Computed values

Within rigid-ion Morse (force field), periclase (MgO) (+2% (110) biaxial strain) is found to have an energy relative to the unstrained cell of 7.786 meV/atom and a mean in-plane stress, positive in tension of 6.376 GPa. stishovite (SiO₂) (-1% strain applied along the [100] axis) was studied in non-SCC DFTB (tight binding), where its energy relative to the unstrained cell equals 0.732 meV/atom and its uniaxial stress, positive in tension equals -3.105 GPa. Within r2SCAN meta-GGA, Si₂CSn (Fmm2) (-1% strain applied along the [001] axis) is found to have an energy relative to the unstrained cell of 0.949 meV/atom and a uniaxial stress, positive in tension of -1.577 GPa. rhombohedral Al₄C₃ ((0001) biaxial strain, ε_∥ = -2.4%, ε_⊥ = 0) was studied in PET-OMat-S (machine-learned potential), where its energy relative to the unstrained cell equals 19.25 meV/atom and its mean in-plane stress, positive in tension equals -11.65 GPa. wurtzite GaN (P6₃mc) (-2% strain applied along the [0001] axis) was studied in GFN1-xTB (tight binding), where its energy relative to the unstrained cell equals 3.010 meV/atom and its uniaxial stress, positive in tension equals -3.725 GPa. Within r2SCAN meta-GGA, GaBAsSb (R3m) (+2.4% biaxial strain in the (0001) plane, other dimensions held) is found to have an energy relative to the unstrained cell of 14.97 meV/atom and a mean in-plane stress, positive in tension of 4.597 GPa. Al (Fm-3m) (+0.5% uniaxial strain along [110]) was studied in MEAM (force field), where its energy relative to the unstrained cell equals 0.102 meV/atom and its uniaxial stress, positive in tension equals 0.389 GPa. Within PET-MAD-S 1.6+D3(BJ) (machine-learned potential), ZnTe (F-43m) (-2.4% (001) biaxial strain) is found to have an energy relative to the unstrained cell of 6.658 meV/atom and a mean in-plane stress, positive in tension of -1.598 GPa. Within GGA-PBE, AlGaInN₃ (P3m1) (-1.6% (0001) biaxial strain) is found to have an energy relative to the unstrained cell of 7.858 meV/atom and a mean in-plane stress, positive in tension of -5.878 GPa. cubic ReO₃ (+2.4% (001) biaxial strain) was studied in PET-OMat-S (machine-learned potential), where its energy relative to the unstrained cell equals 28.43 meV/atom and its mean in-plane stress, positive in tension equals 13.16 GPa. B6P (R-3m) (+2.4% biaxial strain in the (0001) plane) was studied in WC, where its energy relative to the unstrained cell equals 15.98 meV/atom and its mean in-plane stress, positive in tension equals 11.82 GPa. Within GGA-PBE, Ge3Si (P-4m2) (+4.5% uniaxial strain along [001]) is found to have an energy relative to the unstrained cell of 14.12 meV/atom and a uniaxial stress, positive in tension of 4.438 GPa. Within AM05, LiKSe (P4/nmm) (-0.75% (110) biaxial strain) is found to have an energy relative to the unstrained cell of 0.556 meV/atom and a mean in-plane stress, positive in tension of -0.414 GPa. Within SevenNet-0 (machine-learned potential), AlBN2 (R3m) (-0.8% biaxial strain in the (0001) plane) is found to have an energy relative to the unstrained cell of 1.717 meV/atom and a mean in-plane stress, positive in tension of -4.278 GPa. rock-salt PbSe (Fm-3m) (-0.8% (001) biaxial strain) was studied in TPSS, where its energy relative to the unstrained cell equals 1.703 meV/atom and its mean in-plane stress, positive in tension equals -1.191 GPa. SnPb₂S₂Se (I4/mmm) (-0.75% (001) biaxial strain) was studied in DFT-LDA, where its energy relative to the unstrained cell equals 1.488 meV/atom and its mean in-plane stress, positive in tension equals -1.298 GPa.